Computed values

InGa2Al2As5 (R3m), (11-20) surface, 8.1 Å film
functional: revPBE
IP: 4.91 eV

trigonal In3SbBi2 (P3m1, trigonal), neutral bismuth monovacancy (V_{Bi}) (site 1 of 2), 24-atom supercell, referenced to the pure elements
functional: PBEsol
formation enthalpy: 1.72 eV

InBP2 (R3m)
functional: MACE-MPA-0 (machine-learned potential)
mean atomic volume: 18.3 A^3/atom

orthorhombic MnCd3Te4 (Pmm2, orthorhombic), antimony-for-tellurium substitution (Sb_{Te}) (next to 3 Cd and 1 Mn), 1 out of 16
functional: LDA
remark: doubtful: it includes the strain energy of another functional's geometry
energy of substitution: 1.39 eV

monoclinic Ge3Si13 (Pm, monoclinic), neutral silicon monovacancy (V_{Si}) (site 10 of 13), supercell of 32 atoms
functional: PBE
mean outward relaxation of the nearest neighbours around the defect: -0.071 Å
largest host-atom relaxation distance: 0.412 Å

anatase-type SnO2(110) surface (I4_1/amd, tetragonal), 7.1 Å thick layer
functional: PBEsol
EA: 5.22 eV
lab value: SnO2 (P42/mnm): electron affinity 4.5 eV

zinc-blende GaN (F-43m)
functional: PBE0
computed E_gap: 3.32 eV
lab value: band gap 3.3 eV (cubic)

monoclinic Ni3PtGe2Si2 (Pm, monoclinic)
functional: RPBE
mean density of states in a window of roughly ±0.4 eV centred on EF: 0.300 states/eV per atom

orthorhombic MgLi2 (Cmcm, orthorhombic)
functional: PBE
lattice parameter a: 4.885 Å
cell parameter along the b axis: 10.22 Å
lattice constant c: 4.919 Å
theoretical density: 1.032 g cm⁻³
average nearest-neighbor distance: 2.939 Å
shortest nearest-neighbor distance: 2.933 Å

AgInTe2 (I-42d), (110) surface, 4.5 Å film
functional: PBEsol
surface energy γ: 0.27 J m-2

trigonal Cd2BaSb2(10-11) surface (P-3m1, trigonal), 3.7 Å thick layer
functional: LDA
computed minimum direct band gap: 1.078 eV

rhombohedral RbAsF6(11-20) surface (R-3, rhombohedral), 11.7 Å thick layer
functional: LAK
computed E_gap: 5.88 eV